Calculated properties

crystal; method; remark; cross-layer diffusion barrier starting at the landing site [eV]
one rhodium atom on free-standing graphene with a six-atom hole (one ring) whose 6 rim atoms each carry one hydrogen atom; HSE06+rVV10 on r2SCAN+rVV10 geometries; not checked against measurements; 1.08
Pd (single atom) / free-standing pristine 1L 1H-NbS2; rev-vdW-DF2; not checked against measurements; 2.92